We ran DFT-HSE06 on ScTa2Ga4 (I4/mmm) and found that its elastic stiffness coefficient c33 is 292.3 GPa, its elastic stiffness coefficient c44 is 73.27 GPa, its isotropic Poisson ratio (VRH) is 0.248, its polycrystalline longitudinal elastic wave velocity vl is 5.120 km/s, its transverse acoustic velocity vT in polycrystalline form is 2.965 km/s and its Debye temperature ΘD from the average sound velocity is 379.3 K.